When a Zn atom (bonded to 5 O at 1.94 to 2.33 Å) in amorphous 5:1:6 indium-gallium-zinc oxide (defect-free, quenched sample 5) is calculated with r2SCAN with semicore states (remark: such values missed their lab check; a learned potential made the glass), the quadrupole coupling C_Q of ⁶⁷Zn is -22.9 MHz.